Simulation summary

compound & space group & functional & n(Cs 5p) per atom summed over filled states & occupied Cs 5p band center relative to the valence band maximum [eV] & n(I 5p) per atom summed over filled states & occupied I 5p band center relative to the valence band maximum [eV] & n(Br 4p) per atom summed over filled states & occupied Br 4p band center relative to the valence band maximum [eV] \\
\hline
Cs$_{8}$I$_{3}$Br$_{5}$ & R$\bar{3}$m & r2SCAN+rVV10 & 6.0 & -6.69 & 5.8 & -0.21 & 5.8 & -0.69 \\